Computed values

1T-tantalum disulfide, O atom occupying a S lattice site (O<sub>S</sub>), dopant: O, 25%
functional: HSE06+D3(BJ)
density of states within about 0.4 eV of the Fermi level: 0.440 states/eV per atom

TaNbVN<sub>3</sub> in P3m1, C atom occupying a N lattice site (C<sub>N</sub>) (next to 3 Nb and 3 Ta), dopant: C, 16.7%
functional: HSE06 hybrid DFT
density of states within about 0.4 eV of the Fermi level: 0.202 states/eV per atom

SrAg<sub>2</sub>S<sub>2</sub> in P-3m1
functional: GGA-PBEsol
hole mass (harmonic mean over directions): 0.312 m_e
shear modulus (Hill average): 26.53 GPa
Young's modulus (Hill average): 70.19 GPa
elastic constant C11: 108.6 GPa
elastic constant C12: 47.60 GPa

WGeSi in P4mm, Ga substituting for Si (next to 1 Ge, 4 Si and 5 W), 1 in 16
functional: r2SCAN+D3(BJ)-ATM
density of states within about 0.4 eV of the Fermi level: 0.181 states/eV per atom

Sn<sub>3</sub>GeCSi<sub>7</sub> in Cm
functional: GGA-PBEsol
density of states within about 0.4 eV of the Fermi level: 0.140 states/eV per atom

IrRh2Co4 in C2/m
functional: PBEsol+DMFT
computed band gap: 0.00 eV

LaVO<sub>3</sub> (lanthanum vanadite) in Pnma, (100)-oriented surface, 11.0 Å thin film
functional: r2SCAN meta-GGA
remark: not the ground state
ionization potential: 3.30 eV

Mg<sub>15</sub>Y in P-6m2, In atom occupying a Mg lattice site (In<sub>Mg</sub>) (site 5 of 5), substituted fraction x = 1/30
functional: DFT-LDA
density of states within about 0.4 eV of the Fermi level: 0.496 states/eV per atom

alpha-gallium oxide, (0001)-oriented surface, 9.0 Å thin film
functional: PBEsol+D3
ionization potential: 6.75 eV

IrRhCoAl<sub>3</sub> in P4mm, Ag atom occupying an Ir lattice site (Ag<sub>Ir</sub>), substituted fraction x = 1/4
functional: GGA-PBEsol
substitution energy: 2.22 eV

WNi<sub>2</sub>Cu in P4/mmm, (110)-oriented surface, 3.8 Å thin film
functional: r2SCAN meta-GGA
computed band gap: 0.00 eV

Y<sub>2</sub>PdGe in P2<sub>1</sub>/m
functional: optB88-vdW
density of states within about 0.2 eV of the Fermi level: 0.402 states/eV per atom

Ni5AlSe2, neutral Se-on-Ni antisite (10-fold site) in a sheet, 32-atom cell, from the pure elements
functional: GGA-PBEsol
formation energy: 1.54 eV

alpha-bismuth ferrite, Hf atom occupying a Fe lattice site (Hf<sub>Fe</sub>), substituted fraction x = 1/6
functional: GGA-PBEsol
substitution energy: -5.31 eV

MgLa<sub>2</sub>Al<sub>7</sub> in P-4m2, Ga atom occupying an Al lattice site (Ga<sub>Al</sub>) (site 1 of 5), substituted fraction x = 1/28
functional: r2SCAN meta-GGA
density of states within about 0.4 eV of the Fermi level: 0.440 states/eV per atom

W3Pt11 in Pm, neutral W vacancy (site 2 of 2), 28-atom cell, Pt-rich
functional: GGA-PBEsol
formation energy: 1.10 eV